crystal, case, method, remark, result
"O-transfer step from adsorbed MoO2F2 to the Mo(111) surface, MoO2F2* → MoOF2* + O*", -, r2SCAN+rVV10//rev-vdW-DF2, the same calculation in rev-vdW-DF2 missed its lab check, activation barrier from the adsorbed reactant 0.80 eV; energy of the transition state relative to the gas-phase reactant -5.41 eV
CCHCHCC(ads) → CHCHC(ads) + C2(ads) on Ru(10-15), -, optB88-vdW//rev-vdW-DF2, the same calculation in rev-vdW-DF2 missed its lab check, activation barrier from the adsorbed reactant 0.94 eV
step with initial state CF* and final state C* + F* on Rh (111), -, RPBE//rev-vdW-DF2, -, activation barrier from the adsorbed reactant 1.56 eV
the reaction O2* → 2 O* on Ir(111) precovered with 9.7 O per nm², 1.03 nm² cell, r2SCAN+rVV10//rev-vdW-DF2, "the same calculation in rev-vdW-DF2 missed its lab check on clean surfaces' barriers; the layer rearranges into a higher form than its reference, and a lower one may exist; the barrier may be too high, as the path starts above the reactants' lowest state; the search may have missed a lower arrangement of the layer", activation barrier from the adsorbed reactant 0.38 eV